DFT results

B1 potassium hydride(110) surface, 7.9 Å film by vdW-DF-C09 → computed energy band gap 2.75 eV
TiTaCo6 in P4/mmm, No. 123 by WC → computed energy band gap 0.00 eV
InGaPAs in Cm, No. 8 by B3LYP → computed energy band gap 1.11 eV
P-gold(I) bromide, free-standing 2D crystal, 1 layer by r2SCAN+D3(BJ) → computed energy band gap 2.34 eV